[LAK] Mg₃Ag₂Te₄ [#215]: compression modulus = 37 GPa